Simulation summary

Hf2RhZn (P4/mmm) by GGA-PBEsol => bulk modulus K 154 GPa
AsNaPb2RbSb (Cm) by r²SCAN (remark: doubtful) => electron effective mass 0.29 mₑ
AgVF6 (C2/m), neutral Ag vacancy, 32-atom cell by DD-RSH-CAM (remark: doubtful: the run may have ended in a false, metastable or unconverged electronic or spin state) => theoretical largest energy gap near the Fermi level 1.829 eV, theoretical occupied-unoccupied gap 0.000 eV, highest spin magnetic moment among all atomic sites 0.603 μ_B
GeHf3O8 (P2) by HSE => theoretical band gap Eg 5.3 eV
Au2Ba5Rh (Pbam), neutral rhodium vacancy, 32-atom cell by HSE12 => mean density of states in a window of roughly ±0.4 eV centred on EF 0.605 states/eV per atom
Ca3IrSn3 (P-1) by r²SCAN => mean density of states in a window of roughly ±0.4 eV centred on EF 0.406 states/eV per atom
Al3CuHf2NiPdZr (Pm) by r²SCAN => average volume per atom 16 Å³ per atom
Ta4Mo (R-3m), (0001) surface, 4.7 Å film by PBEsol+DMFT => max. long-lived d moment (PM state) 0.138 μ_B, largest instantaneous d-shell magnetic moment 1.761 μ_B, quasiparticle mass renormalization 1.024
GaIn6Mg5 (Immm), (001) surface, 13.5 Å film by GGA-PBEsol (remark: doubtful) => mean density of states in a window of roughly ±0.2 eV centred on EF 0.432 states/eV per atom
Zr2Co2Au (P4/mbm) by MACE-MPA-0 (machine-learned potential) => average volume per atom 16 Å³ per atom
Mo5NbW2 (I4/mmm) by r²SCAN => a-axis length 6.342 Å, length of lattice vector c 6.336 Å, volumetric mass density 12.25 g cm⁻³, average nearest-neighbor distance 2.745 Å, average distance from Nb to its 8 nearest neighbors 2.745 Å
Al4NiPt4Ru3 (Cm), neutral aluminum vacancy (next to 4 Pt and 3 Ru), 36-atom cell, from the pure elements by r2SCAN+SOC (remark: doubtful: it includes the strain energy of another functional's geometry) => formation energy 3.2 eV
Mg7Sb (Fm-3m), manganese-for-magnesium substitution (next to 12 Mg), 1 in 28 by HSE => mean density of states in a window of roughly ±0.4 eV centred on EF 0.313 states/eV per atom, DOS spin polarization near EF -5.21 %, total spin magnetic moment of the cell 4.233 μ_B, highest spin magnetic moment among all atomic sites 4.390 μ_B
C4Si2TiW (P3m1), tin-for-silicon substitution (site 2 of 2), 12.5% Sn by LDA => mean density of states in a window of roughly ±0.4 eV centred on EF 0.274 states/eV per atom
Sc3Si2Sn3 (P-62m) by PBEsol+SOC => mean density of states in a window of roughly ±0.4 eV centred on EF 0.590 states/eV per atom
Pt3Yb (Pm-3m), (111) surface, 9.3 Å film by GGA-PBEsol => mean density of states in a window of roughly ±0.2 eV centred on EF 4.667 states/eV per atom
Cr3Hf2Ir (P63/mmc) by HSE => mean density of states in a window of roughly ±0.4 eV centred on EF 0.693 states/eV per atom
Na3O3SV (R3c) by HSE => theoretical largest energy gap near the Fermi level 4.304 eV, theoretical occupied-unoccupied gap 4.304 eV
CKNS (Pbcm) by HSE06@PBE => theoretical band gap Eg 5.2 eV
vacancy-ordered double perovskite I6Rb2Te (P4/mnc), neutral tellurium vacancy, 36-atom cell, from the pure elements by TM (remark: doubtful: it includes the strain energy of another functional's geometry) => formation energy 2.7 eV
PtS (P42/mmc), zirconium-for-platinum substitution, 1 in 16 by optB86b-vdW (remark: doubtful: it includes the strain energy of another functional's geometry) => substitution energy E_sub -1.3 eV
RuSn3Sr (I4mm) by HSE => theoretical band gap Eg 0.0 eV
Br3PbTl (Cmcm), (110) surface, 12.4 Å film by HISS+SOC => ionisation energy 7.1 eV
Al5CdCo6Si3 (P31m), middle pair by OFR2 (remark: doubtful: it includes the strain energy of another functional's geometry) => E_int of the pair (< 0 for attraction) -0.199 eV